We ran r²SCAN+SOC on the (0001) surface of Pd6AuIn8 (space group R-3) (11.0 Å film) (remark: doubtful: it includes the strain energy of another functional's geometry) and found that its surface energy is 0.9 J/m².

We ran SG4 on a Hg-for-Al substitution (7-fold site) in Sr3Au2Al7 (space group C2/m, #12) (1 out of 21) and found that its density of states within about 0.4 eV of the Fermi level is 0.429 states/eV per atom.

We ran DFT-LDA on the (100) surface of ZrTaSi (space group P4/nmm) (3.8 Å film) (remark: doubtful: it includes the strain energy of another functional's geometry) and found that its surface energy is 2.6 J/m².

We ran r2SCAN meta-GGA on a Fe-for-Co substitution in Nb2CoNi3 (space group P6_3/mmc, #194) (1 out of 6) and found that its substitution energy is 0.0 eV.

We ran r2SCAN meta-GGA on a neutral vacancy on the Si sublattice (6-fold site) in Sc3Si5 (space group P1, #1) (32-atom host supercell) and found that its density of states within about 0.4 eV of the Fermi level is 0.348 states/eV per atom.

When Fe2PdNi (space group I4/mmm, #139) is calculated with HSE06 hybrid DFT (remark: doubtful: it includes the strain energy of another functional's geometry), the formation energy is -0.2 eV per atom.

When a neutral Nb-on-Mn antisite defect (site 2 of 2) in Nb4Mn3Fe (space group Pmmm, #47) (32-atom host supercell) is calculated with DFT (PBEsol), the density of states within about 0.4 eV of the Fermi level is 0.718 states/eV per atom, the spin polarisation near the Fermi level is 14.28 %, the net spin moment of the cell is 1.35 μB and the largest spin moment on one atom is 0.645 μB.

When a (100) film of BaPt4Si4 (about 13 Å thick (on the ordered crystal's own axes)) is calculated with HSE06 hybrid DFT, the density of states within about 0.2 eV of the Fermi level is 0.251 states/eV per atom.

When a Cd-for-Cu substitution in stannite-type Cu2HgSnTe4 (1 out of 8) is calculated with HSE06 hybrid DFT, the calculated widest gap near the Fermi level is 0.307 eV and the calculated gap between filled and empty levels is 0.000 eV.

When a (101) film of RbIF (about 8 Å thick (on the ordered crystal's own axes), with K for the outermost Rb) is calculated with r2SCAN meta-GGA, the ionization energy is 4.7 eV.

We ran DFT (PBEsol) on a (001) slab of Ti5Co6Zn (space group Immm, #71) (t_film = 18.6 Å) and found that its magnetic moment is 0.1 μB per atom.

When a (001) slab of ScTi3 (space group Cmcm, #63) (t_film = 9.3 Å) is calculated with DFT (PBEsol), the surface energy is 1.8 J/m².